Computed values

HfAg3 in P4/nmm / r²SCAN / density 11.23 g/cm³ / energy above competing phases 36 meV/atom / cohesive energy 3.76 eV/atom / states at Fermi level 0.39 per eV per atom
Y10Ta4O25 in Pm / r2SCAN+rVV10 / density 6.63 g/cm³ / energy above competing phases 46 meV/atom / cohesive energy 7.50 eV/atom
Mg2MnF6 in P42/mnm / r²SCAN / density 3.47 g/cm³ / energy above competing phases 8 meV/atom / cohesive energy 4.84 eV/atom
Hf2ZrN4 in Cmcm / r²SCAN / density 9.99 g/cm³ / energy above competing phases 0 meV/atom / cohesive energy 7.22 eV/atom
Sr5In2Bi6 in Pbam / r2SCAN+rVV10 / density 6.92 g/cm³ / energy above competing phases -18 meV/atom / cohesive energy 3.18 eV/atom / states at Fermi level 0.16 per eV per atom
BaCu2O3 in Cmmm / r2SCAN+U / density 5.78 g/cm³ / energy above competing phases 13 meV/atom
MgBeSi2P4 in I-4 / r²SCAN / density 2.36 g/cm³ / energy above competing phases 52 meV/atom / cohesive energy 3.99 eV/atom
Pd5AgAs in P4/mmm / r²SCAN / density 10.64 g/cm³ / energy above competing phases -3 meV/atom / cohesive energy 4.00 eV/atom / states at Fermi level 0.38 per eV per atom
Bi3Te in Pmm2 / r2SCAN+rVV10 / density 9.29 g/cm³ / energy above competing phases 93 meV/atom / cohesive energy 2.56 eV/atom / states at Fermi level 0.73 per eV per atom
Au2Sb3 in P63/mmc / r2SCAN+D4 / density 10.50 g/cm³ / energy above competing phases 35 meV/atom / states at Fermi level 0.42 per eV per atom
InSbTe3 in Cmc21 / r2SCAN+rVV10 / density 5.84 g/cm³ / energy above competing phases 24 meV/atom / cohesive energy 2.82 eV/atom
ferroelectric orthorhombic ZrO2 / r²SCAN / density 5.98 g/cm³ / energy above competing phases 17 meV/atom / cohesive energy 7.50 eV/atom [expt.: ZrO2 (phase not stated): cohesive energy 7.573 eV per atom (heats of formation); ZrO2 (α, monoclinic, P21/c): density 5.68 g/cm³ (293 K)]